r2SCAN gives La2Mg4FePt in Amm2 a ΔEf of -0.32 eV per atom.